formula; space group; system; method; result
AlTlCs2H6; No. 12; spin-restricted; DFT (r2SCAN); formation enthalpy -0.21 eV per atom
Cr2Ba2N5; No. 199; -; DFT (r2SCAN); "crystal density 4.99 g cm⁻³; E_hull (compound itself excluded from the hull) 100 meV atom⁻¹; crystal binding energy relative to isolated atoms 4.69 eV per atom; density of states at the Fermi level 0.36 per eV per atom"
FeNi3LiO5; No. 8; -; r²SCAN+U; volume 9.1 Å3/atom
Cs2LiAuS2; Cccm; -; an optimally tuned hybrid (PBE-based, with a spin-orbit correction); calculated energy difference ΔE_g between the smallest direct and fundamental band gaps using the optimally tuned (OT) hybrid 0.42 eV
IrSeBr; C2/m; start: r²SCAN; GW (G0W0@r²SCAN); calculated electronic band gap 1.65 eV
Al4FeW; No. 22; -; DFT (r2SCAN); "ferromagnetic stabilization energy at fixed geometry 132.9 meV per magnetic atom; Δ(E_↑↓ − E_↑↑) per 1% increase in cell volume -2.61 meV per magnetic atom; volume change on going from antiparallel to parallel spin order -0.34 %; ferromagnetic moment size normalised to that in the antiparallel configuration 1.06"
Mn3Ir4; Immm; -; DFT (r2SCAN); formation enthalpy -0.37 eV per atom
MoNbSr2O6; No. 14; -; DFT (r2SCAN); stabilisation of the most favourable collinear or non-collinear magnetic structure with respect to FM 154 meV per magnetic atom